DFT results

## NiAg8 in I4/mmm, tetragonal, (110) surface, 18.0 Å slab
DFT-LDA results
remark: doubtful: it includes the strain energy of another functional's geometry
surface energy σ: 1.4 J/m2

## NaScS2 in R-3m, rhombohedral, (11-20) surface, 7.4 Å slab
r2SCAN meta-GGA results
surface energy σ: 0.8 J/m2

## Ba2Pd6SnSb in C2/m, monoclinic, neutral Pd vacancy defect (site 1 of 2), relative to the pure elements, supercell of 30 atoms
GAM results
remark: doubtful: it includes the strain energy of another functional's geometry
formation enthalpy: 0.5 eV

## InAl2As2Sb in Cm, monoclinic
DFT (PBEsol) results
remark: doubtful: it relaxed to a cell whose proportions differ from the given one's by over 8%
mean atomic volume: 26 Å³ per atom

## Al2TeSe4 in I4/m, tetragonal
DFT (PBEsol) results
formation energy from the elements: -0.6 eV per atom

## Ti2NbSn in P4/mmm, tetragonal, Ta dopant on a Ti site, sublattice concentration 1/16
HSE06 hybrid DFT results
substitution energy: 0.2 eV

## ZrV4Ru5 in P4/mmm, tetragonal
DFT (PBEsol) results
bulk elastic modulus: 242 GPa

## Pt5PdTe12 in C2/m, monoclinic, Se dopant on a Te site (site 1 of 4), sublattice concentration 1/24
vdW-DF3-opt2 results
electronic DOS in a window of about ±0.4 eV centered on the Fermi energy: 0.390 states/eV per atom

## Y2Sb in P4/nmm, tetragonal, (100) surface, 4.4 Å slab
DFT (PBEsol) results
surface energy σ: 1.1 J/m2

## B2NP in Pmn21, orthorhombic
DFT (PBEsol) results
mean atomic volume: 9 Å³ per atom

## Cd2Zn3Se2Te3 in Cm, monoclinic, (010) surface, 6.4 Å slab
HSE06 hybrid DFT results
ionization energy: 5.9 eV

## CuPdAu7 in P312, trigonal
EAM (force field) results
S-wave velocity of the polycrystalline material: 1.369 km/s
Debye temperature (elastic): 182.5 K

## Mg3Sc2Au2Zn in P-4m2, tetragonal, neutral Sc vacancy defect, relative to the pure elements, supercell of 32 atoms
r2SCAN meta-GGA results
formation enthalpy: 1.0 eV

## Pd2SbTe3 in P-3, trigonal, Nb dopant on a Sb site, sublattice concentration 1/6
MACE-MPA-0 (machine-learned potential) results
substitution energy: 1.0 eV

## WPt5 in R32, rhombohedral, (10-10) surface, 6.9 Å slab
DFT (PBEsol) results
mean NN distance: 2.590 angstrom
separation of the film's two opposite outermost atomic planes: 5.511 angstrom
shortest interatomic distance d_min: 2.482 angstrom

## TlCuTiSe3 in P21/m, monoclinic
r2SCAN meta-GGA results
optical absorption threshold at 10 per micron: 1.323 eV
reflectivity R(λ = 589 nm): 38.23 %
index of refraction at 589 nm: 3.562
imaginary refractive index (589 nm): 1.502
index of refraction at 193 nm: 1.595
imaginary refractive index (193 nm): 1.778

## Na2MnSiO4 in Pc, monoclinic, Sr dopant on a Na site (site 1 of 2), sublattice concentration 1/8
HSE06 hybrid DFT results
remark: doubtful: it includes the strain energy of another functional's geometry
substitution energy: 0.5 eV

## Au3Sn2Bi2 in C2/m, monoclinic, (110) surface, 4.0 Å slab
DFT (PBEsol) results
work function: 4.2 eV

## PtSeTe in C2/m, monoclinic, Ga dopant on a Pt site (next to 6 Se), sublattice concentration 1/12
TM results
electronic DOS in a window of about ±0.4 eV centered on the Fermi energy: 0.283 states/eV per atom

## ordered CdS0.5Se0.5 in I-42d, tetragonal
HSE06 hybrid DFT results
calculated VBM–CBM gap: 1.8 eV

## SrS in P63/mmc, hexagonal
HSE06 hybrid DFT results
a: 4.160 angstrom
lattice parameter c: 7.348 angstrom
density: 3.608 g/cm^3
mean NN distance: 3.024 angstrom
Sr–neighbour distance averaged over the 6 closest atoms: 3.024 angstrom
measured: SrS (Fm-3m): density = 3.643 g/cm³

## TaSi4C5 in P3m1, trigonal
WC results
electronic DOS in a window of about ±0.4 eV centered on the Fermi energy: 0.209 states/eV per atom

## Cu2Al in Cmcm, orthorhombic, (001) surface, 6.4 Å slab
DFT-LDA results
remark: doubtful: it includes the strain energy of another functional's geometry
surface energy σ: 1.5 J/m2

## A-type Y2O3 in P-3m1, (10-11) surface, 22.1 Å film
r2SCAN meta-GGA results
surface energy σ: 2.1 J/m2
measured: Y2O3 (cubic, Ia-3): mean surface energy = 1.66 J/m² (surface enthalpy)

## Sc2CrSbO8 in Cmmm, orthorhombic, neutral Sb-on-Sc antisite defect, 24-atom host supercell
HLE16 results
total spin magnetic moment of the cell: 3.999 μ_B
largest atomic spin magnetic moment: 2.801 μ_B

## MnAu5Cu2 in Pbam, neutral Au vacancy (site 2 of 3), 32-atom cell, from the pure elements
DFT (PBEsol) results
formation enthalpy: 0.9 eV

## HfSnS3Se in P-1, triclinic, Cl dopant on a Se site, sublattice concentration 1/4
SevenNet-l3i5+D3(BJ) (machine-learned potential) results
substitution energy: -1.0 eV

## InGa6AsSb6 in P1, triclinic, neutral Ga vacancy defect (site 3 of 6), 42-atom host supercell
r²SCAN+D3(BJ) results
remark: doubtful: the moment doesn't fit the electron count, so bands are partly filled on this k-mesh
total spin magnetic moment of the cell: 0.777 μ_B
largest atomic spin magnetic moment: 0.148 μ_B

## gamma-Ni2SiO4, Mn dopant on a Ni site, sublattice concentration 1/8
HSE06 hybrid DFT results
calculated widest band gap in the vicinity of the Fermi level: 3.309 eV
calculated E_gap (HOMO-LUMO): 3.309 eV
total spin magnetic moment of the cell: 19 μ_B
largest atomic spin magnetic moment: 4.377 μ_B

## langasite-type Ca3Al3Si2NbO14, Ge dopant on an Al site, sublattice concentration 1/6
optB88-vdW results
remark: doubtful
total spin magnetic moment of the cell: 0.000 μ_B
largest atomic spin magnetic moment: 0.000 μ_B

## BaCa2MgSi2O8 in P-3, trigonal, Na dopant on a Ca site, sublattice concentration 1/6
SOGGA results
total spin magnetic moment of the cell: 0.999 μ_B
largest atomic spin magnetic moment: 0.170 μ_B

## Ti2AgAl3 in P3m1
HSE06 hybrid DFT results
electronic DOS in a window of about ±0.2 eV centered on the Fermi energy: 0.463 states/eV per atom